DFT results

Crystal, Symmetry, System, Theory, Surface energy σ [J/m²]
HgCd3Te4, I-42m, (001) surface, r²SCAN, 0.34
Ti4Ca3SrO12(100) surface, Pm, -, r²SCAN, 1.23
Hf2MgN3(102) surface, Pnma, -, r²SCAN, 1.66
PtNiY3(10-1) surface, P21/m, no spin, r²SCAN, 1.06
Hf3O, R-3c, (01-12) surface, r2SCAN+rVV10, 2.48
AuCo2Te4(210) surface, Fd-3m, no spin, r2SCAN+rVV10, 0.90
α-P4S3, Pnma, (110) surface, r2SCAN+rVV10, 0.16
Hf3GeC2(0001) surface, P63/mmc, -, r²SCAN, 2.36
PtSbI(201) surface, P42/mmc, -, r2SCAN+rVV10, 0.51
Ni2V2O7, P21/c, (10-1) surface, r²SCAN, 0.76
TiNb7, I4/mmm, (112) surface, PBEsol, 2.42
NiNa2F4(111) surface, Pbam, -, r²SCAN, 0.60
Co2FeGa, Fm-3m, (111) surface, r²SCAN, 2.56
BiAgO2(001) surface, P21/m, -, r2SCAN+rVV10, 0.30
BiAsO4, I41/amd, (301) surface, r²SCAN, 0.48
MoMg3O6(11-20) surface, R-3, -, r2SCAN+U, 1.04